{"formula": "rutile GeO2", "case": "complex formed by N on the O site and N on the O site, charge +1, spin 1/2, about C1 symmetry, nucleus: Ge with 4 O at 1.78 to 1.91 Å and 2 N at 1.92 Å, 1.92 Å from the atom with the most spin", "xc": "DD-PBE0 on HSE06 geometries", "remark": "this charge is never the stable one", "quadrupole coupling eQVzz/h of ⁷³Ge [MHz]": -28.6, "net spin on the atom (in its Voronoi cell) [electrons]": 0.002}